{"formula": "HfZr2PdNiCuAl3", "sg": "#6", "xc": "HISS+SOC", "remark": "doubtful: it includes the strain energy of another functional's geometry", "ΔE_mix vs. P-6 Zr3PdNiCuAl3 and P-6 Hf3PdNiCuAl3 [meV atom⁻¹]": -1.436}